First-principles data

compound	symmetry	system	functional	remark	equilibrium Ea for Nb-vacancy-assisted diffusion from the ground-state site, Nb-rich [eV]	activation energy for Nb-vacancy-mediated diffusion at equilibrium under N-rich conditions, referenced to the most stable site [eV]
tetragonal Nb4N3	I4/mmm, tetragonal	K impurity, chemical potentials bounded by the elemental phases or spontaneous vacancy formation, competing compounds not considered	PBEsol on r2SCAN geometries	the same calculation in r2SCAN missed its lab check; this route is in doubt	5.66	3.62
trigonal Nb2N	P-31m, trigonal	Cr impurity, chemical potentials bounded by the elemental phases or spontaneous vacancy formation, competing compounds not considered	r2SCAN	this method missed its lab check	5.48	3.90